When AuAlS2 (space group C2/c) is calculated with r2SCAN meta-GGA, the mean interatomic distance between sulfur and its 4 nearest neighbouring atoms is 2.397 Å. When Be3SO2 (space group Cmc21) is calculated with HSE06 hybrid DFT, the mean interatomic distance between sulfur and its 4 nearest neighbouring atoms is 2.072 Å. When AgHg2InSe2S2 (space group Cm) is calculated with r2SCAN meta-GGA, the mean interatomic distance between sulfur and its 4 nearest neighbouring atoms is 2.604 Å and the mean interatomic distance between selenium and its 4 nearest neighbouring atoms is 2.613 Å. When Mg2Cd3S5 (space group Cm) is calculated with GGA-PBEsol, the mean interatomic distance between sulfur and its 4 nearest neighbouring atoms is 2.492 Å. When PtSeSO8 (space group Cm) is calculated with HSE06+D3, the mean interatomic distance between sulfur and its 4 nearest neighbouring atoms is 1.483 Å and the mean interatomic distance between selenium and its 4 nearest neighbouring atoms is 1.665 Å. We ran r2SCAN meta-GGA on triclinic CdCu2GeS2Se2 (space group P1, triclinic) and found that its mean interatomic distance between sulfur and its 4 nearest neighbouring atoms is 2.347 Å. We ran r2SCAN meta-GGA on monoclinic cadmium mercury zinc sulfide CdHg2ZnS4 (space group Cm, monoclinic) and found that its mean interatomic distance between sulfur and its 4 nearest neighbouring atoms is 2.505 Å. When CuHg2AlSe3S (space group Cm) is calculated with r2SCAN meta-GGA, the mean interatomic distance between sulfur and its 4 nearest neighbouring atoms is 2.436 Å and the mean interatomic distance between selenium and its 4 nearest neighbouring atoms is 2.548 Å. When monoclinic Cd2Hg2Mg2STe5 (space group C2, monoclinic) is calculated with GGA-PBEsol, the mean interatomic distance between sulfur and its 4 nearest neighbouring atoms is 2.528 Å and the mean interatomic distance between tellurium and its 4 nearest neighbouring atoms is 2.801 Å. When monoclinic Ag2GeS2Se2Zn (space group C2, monoclinic) is calculated with r2SCAN meta-GGA, the mean interatomic distance between sulfur and its 4 nearest neighbouring atoms is 2.411 Å and the mean interatomic distance between selenium and its 4 nearest neighbouring atoms is 2.552 Å. When triclinic AlCuInLiS2Te2 (space group P1, triclinic) is calculated with HSE06 hybrid DFT, the mean interatomic distance between sulfur and its 4 nearest neighbouring atoms is 2.396 Å. When monoclinic magnesium cadmium sulfide MgCdS2 (space group Cm, monoclinic) is calculated with r2SCAN meta-GGA, the mean interatomic distance between sulfur and its 4 nearest neighbouring atoms is 2.498 Å.